HfZrO4 (#7), O self-interstitial, polar orthorhombic phase, Hf and Zr in alternate (001) planes, charge +1, spin 1/2, about C1 symmetry, nucleus: Zr with 7 O at 2.03 to 2.28 Å, 4.57 Å from the atom with the most spin; r²SCAN on HSE06 geometries (remark: this charge is never the stable one; the isotropic part is numerically unsure by about 3 MHz; the isotropic part lacks core polarization; in a test radical the isotropic part was over 25% off the all-electron value); isotropic ⁹¹Zr hyperfine coupling a -7.24 MHz
monoclinic ZrO2 (#14), Zr self-interstitial, charge +1, spin 1/2, about C1 symmetry, nucleus: Zr with 7 O at 2.06 to 2.33 Å and 1 Zr at 2.57 Å, 2.57 Å from the atom with the most spin; r²SCAN on HSE06 geometries (remark: hardly checked against measurements for such a metal; much of the isotropic part may be the PAW potential's error; the isotropic part is numerically unsure by about 3 MHz; the orbital term is left out, and may be large; the isotropic part lacks core polarization; in a test radical the isotropic part was over 25% off the all-electron value); isotropic ⁹¹Zr hyperfine coupling a 6.25 MHz